{"formula": "H12CrAs4Cl2I", "sg": "C2/m", "xc": "PET-OMat-S (machine-learned potential)", "remark": "doubtful: it relaxed to a cell whose proportions differ from the given one's by over 8%", "bulk modulus B [GPa]": 6}